Compound & System & Theory & Remark & Shortest bond from adsorbate B to surface W [Å] \\
\hline
BCl$_{3}$(ads) on the clean (001) surface of tetragonal W$_{2}$N isotypic with β-Mo$_{2}$N & not dissociated, surface concentration 0.68E14 cm-2 & rev-vdW-DF2 & the surface is metastable, as it has a lower form & 2.29 \\